RPBE run on interstitial C at the asymmetric Σ51 (1 -4 0)/(-10 -2 7) GB (48.9°) in bcc Mo, number 24 of 123 candidate sites, most stable first, ranked by a machine-learned force field, solute areal density 0.81 nm⁻² (remark: not checked against measurements) finished: E_seg relative to the most stable site in bulk Mo (negative if bound) = -1.68 eV